When Ge on Si's site next to interstitial Cu in diamond cubic Si (Fd-3m) (charge 0, spin 1/2, about C2v symmetry, nucleus: Si with 3 Si at 2.35 to 2.38 Å, 1 Ge at 2.44 Å and 1 Cu at 2.45 Å, 2.45 Å from the atom with the most spin, mean of 2 alike) is calculated with r2SCAN on HSE06 geometries (remark: probably depends on the cell's size; the isotropic part lacks core polarization), the isotropic ²⁹Si hyperfine coupling a is -23.9 MHz and the axial ²⁹Si hyperfine coupling b (A∥ = a + 2b) is 0.41 MHz.
We ran PBEsol on HSE06 geometries on vanadium (V, which isn't a vacancy) on Si's site next to interstitial F in 4H-SiC (P63mc) (4H polytype, charge -1, spin 1/2, on the hexagonal site of Si, about Cs symmetry, nucleus: Si with 1 F at 1.88 Å and 4 C at 1.91 to 1.94 Å, 3.08 Å from the atom with the most spin, mean of 2 alike) (remark: a mean over unlike nuclei or directions; the isotropic part lacks core polarization) and found that its isotropic ²⁹Si hyperfine coupling a is -35.6 MHz and its axial ²⁹Si hyperfine coupling b (A∥ = a + 2b) is -1.94 MHz.